First-principles data

Formula  Space group  System  Method  Result
sodium lanthanum oxide (Na3LaO3)  #162  -  G0W0 with spin-orbit coupling  calculated E_g 5.09 eV
CaVTeO6  #163  u: 8.8, double counting: following, bands: r2scan, kelvin: 600  r²SCAN+DMFT at 600 K with U = 8.8 eV, paramagnetic  largest long-lived local moment along one axis in paramagnetic DMFT 0.97 μB; max. local √⟨m_z²⟩ (DMFT) 1.49 μB